Al2Cd5 (space group I4/mmm, no. 139), at 2.5 GPa by r2SCAN+SOC → density of states within about 0.2 eV of the Fermi energy 0.261 states/eV per atom
Ga2In3P5 (space group P4/mmm, no. 123) by DFT-HSE06 (remark: doubtful) → density of states within about 0.2 eV of the Fermi energy 0.278 states/eV per atom
NiAg5In4 (space group C2/m) by DFT-PBEsol → density of states within about 0.2 eV of the Fermi energy 0.429 states/eV per atom
W2ZrNbC4 (space group P2/m, no. 10) by optB88-vdW → density of states within about 0.2 eV of the Fermi energy 0.360 states/eV per atom
SbNiF6 (space group R-3, no. 148), at 3 GPa by SCAN → density of states within about 0.2 eV of the Fermi energy 0.226 states/eV per atom, DOS spin polarization near E_F -86.25 %, maximum local spin moment 1.703 μB
Mo2VTi2 (space group R-3m, no. 166) by DFT-PBEsol → density of states within about 0.2 eV of the Fermi energy 1.267 states/eV per atom, Voigt–Reuss–Hill shear modulus 53.47 GPa, isotropic Young's modulus in the Voigt–Reuss–Hill (VRH) scheme 146.2 GPa, C11 248.2 GPa, C12 155.7 GPa, C13 142.5 GPa
Pd3Si4 (space group C2/m, no. 12), ε_biax = +2% in the (100) plane by DFT-r2SCAN (remark: doubtful: the average over energy may be far from the value at the Fermi level itself, and can even change the other way) → density of states within about 0.2 eV of the Fermi energy 0.327 states/eV per atom
YPo (space group P63/mmc, no. 194) by DFT-PBEsol → density of states within about 0.2 eV of the Fermi energy 0.679 states/eV per atom, Voigt–Reuss–Hill shear modulus 25.03 GPa, isotropic Young's modulus in the Voigt–Reuss–Hill (VRH) scheme 65.65 GPa, C11 81.45 GPa, C12 39.79 GPa, C13 47.37 GPa